We ran SevenNet-l3i5 (machine-learned potential) on the neutral point defect F_i in KCdBiCl6 (space group #149) (27-atom cell, chemical potentials of the pure elements) and found that its defect formation enthalpy ΔHf is -1.63 eV.
We ran r²SCAN+SOC on the (110) SnPtGe surface (space group #216) (film 11.0 angstroms in thickness) and found that its workfunction is 4.67 eV.